At the LAK level, a 2D slab of 1T-hafnium diselenide (4L) shows an electron affinity of 5.0 eV.

According to WC, aluminum antimonide(110) surface (space group F-43m) (15.2 Å thick layer) (remark: doubtful: it includes the strain energy of another functional's geometry) has a surface energy of 0.6 J/m².